Simulation summary

Task: estimate the DFT-r2SCAN result for SrInRhO4 (#62).
Answer: V/N 12.4 Å^3/atom

Task: estimate the DFT-r2SCAN result for SrCaAgF5 (#71).
Answer: V/N 14.5 Å^3/atom